{"compound": "S₄Sn₃Zn", "space_group": "No. 221", "method": "LDA", "lowest ω_opt(Γ) (< 0 if imaginary) [cm⁻¹]": -103.3}